Computed values

When titanium dioxide (110) [P4<sub>2</sub>/mnm] covered by hexagonal NdGa<sub>2</sub>(10-11) is calculated with r2SCAN+rVV10 (remark: this method failed a lab check: work of separation), the W<sub>sep</sub> is 1.35 J/m².
When P21/m Zn3Mo2O9(10-2) on R-3c Al2O3(01-12), fit 2 is calculated with r2SCAN+rVV10, the W<sub>sep</sub> is 1.16 J/m², the shortest nearest-neighbour distance across the interface is 1.85 Å and the interfacial dipole is 0.163 eV.